Calculations on Rb2TiBr4Cl2 (I4/mmm) with HSE yield a mixing energy relative to Rb2TiBr6 and Rb2TiCl6 in the Fm-3m structure of 1.337 meV per atom.